compound; space group; method; result; measured
ZrCuSiAs-type LaMnAsO; P4/nmm; r²SCAN+rVV10; "calculated density 6.25 g/cc; decomposition energy ΔEd (compound minus competing phases) -186 meV per atom; cohesive energy 5.62 eV/atom"; -
KCoO2; No. 122; r2SCAN meta-GGA; "calculated density 3.70 g/cc; decomposition energy ΔEd (compound minus competing phases) 22 meV per atom; cohesive energy 4.27 eV/atom"; KCoO2 (tetragonal, P4/nmm): density = 3.65 g/cm³ (powder, directly measured, not X-ray density)
MnNiAl; No. 99; r2SCAN meta-GGA; "calculated density 6.21 g/cc; decomposition energy ΔEd (compound minus competing phases) 22 meV per atom; cohesive energy 4.25 eV/atom; density of states at the Fermi level 0.39 per eV per atom"; -
MnNiAs; No. 216; DFT (PBE); "calculated density 7.00 g/cc; decomposition energy ΔEd (compound minus competing phases) 24 meV per atom; cohesive energy 4.09 eV/atom; density of states at the Fermi level 0.28 per eV per atom"; -
Ti3V2Fe4Sn3; P-3m1; r2SCAN meta-GGA; "calculated density 7.40 g/cc; decomposition energy ΔEd (compound minus competing phases) 114 meV per atom; cohesive energy 4.45 eV/atom; density of states at the Fermi level 0.63 per eV per atom"; -
MnAs; F-43m; r2SCAN meta-GGA; "calculated density 4.61 g/cc; decomposition energy ΔEd (compound minus competing phases) 282 meV per atom; cohesive energy 3.21 eV/atom; density of states at the Fermi level 0.35 per eV per atom"; MnAs (P63/mmc): density = 6.18 g/cm³
lithium iron(III) oxide; No. 33; r²SCAN+U; "calculated density 3.56 g/cc; decomposition energy ΔEd (compound minus competing phases) 12 meV per atom"; LiFeO2 (cubic, Fm-3m): density = 4.368 g/cm³ (single crystal)
potassium dithioferrate; No. 119; r2SCAN meta-GGA; "calculated density 2.94 g/cc; cohesive energy 3.83 eV/atom"; KFeS2 (C2/c): density = 2.563 g/cm³
Mn2Co4SiB; No. 123; r2SCAN meta-GGA; "calculated density 7.87 g/cc; decomposition energy ΔEd (compound minus competing phases) 194 meV per atom; cohesive energy 4.72 eV/atom; density of states at the Fermi level 0.33 per eV per atom"; -
Heusler Ni2MnSb; Fm-3m; r2SCAN meta-GGA; "calculated density 8.91 g/cc; decomposition energy ΔEd (compound minus competing phases) 109 meV per atom; cohesive energy 3.96 eV/atom; density of states at the Fermi level 0.51 per eV per atom"; -